DFT results

GaAlNb6 (Pm-3) | MS2 | density of states within about 0.2 eV of the Fermi energy 1.421 states/eV per atom
AlAu6Zr (P4/mmm) | r2SCAN meta-GGA | density of states within about 0.2 eV of the Fermi energy 0.553 states/eV per atom